DFT results

[r²SCAN on HSE06 geometries] AlN (aluminium nitride), Zr-for-Al substitution next to a Ge-for-Al substitution, charge +1, spin 1/2, about Cs symmetry, nucleus: Al with 4 N at 1.87 to 1.93 Å, 3.0 Å from the atom with the most spin (remark: this charge is never the stable one; the isotropic part lacks core polarization): ²⁷Al Fermi contact coupling A_iso = 18.5 MHz, axial part b of the aluminum-27 hyperfine interaction (A∥ = A_iso + 2b) = 0.39 MHz
[HSE06] α-Al2O3 (R-3c), N on O's site next to interstitial Cu, charge +2, spin 1, about C1 symmetry, nucleus: Al with 5 O at 1.81 to 2.03 Å, 1 N at 1.95 Å and 1 Cu at 2.26 Å, 2.26 Å from the atom with the most spin (remark: the isotropic part lacks core polarization): ²⁷Al Fermi contact coupling A_iso = -6.87 MHz, axial part b of the aluminum-27 hyperfine interaction (A∥ = A_iso + 2b) = 0.90 MHz